{"formula": "bare Cu(111)", "case": "surface Cu atom (bonded to 9 Cu, and to Ta of the adsorbate; 0.1 Å below the adsorbate-free surface's top heavy atom) beside intact adsorbed TaCl5, coverage 1.14 per nm²", "xc": "RPBE ΔSCF on r²SCAN+rVV10 geometries", "remark": "its lab check passed, but had no case like this", "Cu 2p3/2 BE (vs. E_F, one-point calibration to experiment) [eV]": 933.18, "XPS chemical shift of Cu 2p3/2 from the substrate component [eV]": 0.37}